Calculated properties

- Hf(SiH3)3⁺ (rearranged structure) + SiH3⁻ ion-pair channel of electron collisions with Hf(SiH3)4 in the gas phase: CCSD(T)//ωB97X-D3(BJ) (remark: not checked against measurements) thermochemical reaction threshold ΔE(0 K) 7.91 eV
- gas-phase dissociative ionization e⁻ + SiMe(OH)2 → SiMe(OH)⁺ + OH + 2 e⁻: CCSD(T)//ωB97X-D3(BJ) (remark: not checked against measurements) thermochemical reaction threshold ΔE(0 K) 12.14 eV